First-principles data

Formula, Symmetry, Case, Method, Remark, Result
ScIn₂AlO₆, "R3, rhombohedral", -, GGA-PBEsol, -, bulk elastic modulus 185 GPa
SrZn₂Ge₂, "I4/mmm, tetragonal", -, optB88-vdW, -, N(E) within ~0.2 eV of E_F 0.248 states/eV per atom
Li₇TaO₆, "R3, rhombohedral", -, LAK, doubtful: it includes the strain energy of another functional's geometry, enthalpy of formation -2.4 eV atom⁻¹
Mo₄SSe₇, "Pm, monoclinic", ε_biax = +1.5% in the (001) plane, PET-MAD-S 1.6+D3(BJ) (machine-learned potential), -, volume 21 Å³ per atom
InVN₂Cl₂, "Cm, monoclinic", "(100) in-plane biaxial strain of -3%, no out-of-plane cell relaxation", PBE+D3(BJ), -, computed minimum direct energy gap 1.399 eV
MoSi, Cmmm, -, revPBE, -, N(E) within ~0.2 eV of E_F 0.759 states/eV per atom
BiInS3, -, "sheet, on the lattice of BiInSe3", GGA-PBEsol, -, average nearest-neighbor distance 2.690 angstrom; out-of-plane distance between the outermost atoms 5.996 angstrom; avg. 1NN shell distance (S site) 2.778 angstrom
Li₃Br₂I, "I4/mmm, tetragonal", -, MACE-MPA-0 (machine-learned potential), -, Hill shear modulus 13.33 GPa; E_VRH 33.10 GPa; elastic tensor component C11 41.81 GPa; elastic tensor component C12 6.72 GPa; elastic tensor component C13 15.39 GPa; elastic tensor component C33 33.98 GPa
HfZrO4, I41/a, +1.5% uniaxial strain along [001], optB88-vdW, -, harmonic mean of the directional hole effective masses 1.264 m₀
SnSiSb₂, "P4/mmm, tetragonal", -, GGA-PBEsol, doubtful, mean carrier speed at the Fermi energy 9.843 10⁵ m/s
lithium aluminum diselenide, "Pna2₁, orthorhombic", -, WC, -, harmonic mean of the directional hole effective masses 0.693 m₀
Pd₃Cu, "Cmmm, orthorhombic", lattice fixed to that of Ni₃Cu, DFT-LDA, -, computed band gap E_g 0.0 eV
Si₃Ge₃N₈, "Pm, monoclinic", -, CHGNet 0.3.0 (machine-learned potential), -, volume 12 Å³ per atom
WMoS₃Se, "Cm, monoclinic", ε_biax = +1.5% in the (100) plane, PBE+D3(BJ), -, volume 18 Å³ per atom
IrPt₂, "Immm, orthorhombic", ε_biax = +1% in the (001) plane, PET-OMAD-S (machine-learned potential), -, strain-induced change in total energy 4.240 meV atom⁻¹; mean in-plane stress (negative in compression) 4.720 GPa
TiBr3, -, sheet, PET-OMat-S (machine-learned potential), without LO-TO splitting, highest optical phonon frequency at Γ 296 cm^-1